Calculated properties

Task: estimate the r2SCAN+U+rVV10 result for CrCl2 [Pnnm].
Answer: calculated density 3.03 g/cm^3 and signed distance to the hull of all other phases (positive above) -78 meV atom⁻¹
In experiments on it, the density is 2.88 g/cm³ (298 K).

Task: estimate the PBE result for LiPt [P-6m2].
Answer: calculated density 12.03 g/cm^3, signed distance to the hull of all other phases (positive above) -121 meV atom⁻¹, cohesion energy 4.19 eV per atom and density of states at the Fermi level 0.31 per eV per atom

Q: What does rev-vdW-DF2 give for HfTiC [F-43m]?
A: The net spin moment is 0.00 μB per atom.

Task: estimate the r2SCAN result for MgCu2-type SrAl2 [Fd-3m].
Answer: modulus of rigidity 41 GPa and modulus of elasticity 96 GPa